Simulation summary

Q: What does RPBE//r²SCAN+rVV10 give for the reaction O-H* + AlMe2Cl → O-AlMe2* + HCl (first ligand exchange) on low-cristobalite SiO2(101) carrying 4.9 single (Q³) SiOH groups per 100 Å² (1.63 nm² cell) (remark: not checked against measurements)?
A: The pre-reaction adsorption energy (negative = energetically favorable) is -0.51 eV, the E(separated products) − E(separated reactants) is -0.10 eV, the energy of reaction with all products still adsorbed, relative to the isolated reactants is -0.16 eV and the ΔE for desorption of the volatile product is 0.05 eV.